| Compound | Space group | System | Functional | Remark | Enthalpy of solution from the pure element [eV] |
|---|---|---|---|---|---|
| Mn3B4 | Immm | dilute Ir solute | r2SCAN meta-GGA | it replaces Mn; with a chemical potential of -0.86 eV for the replaced atom | 0.02 |
| MoRu7 | P-6m2, hexagonal | Ni as a dilute alloying solute | r2SCAN meta-GGA | it replaces Ru; with a chemical potential of -0.02 eV for the replaced atom | 0.20 |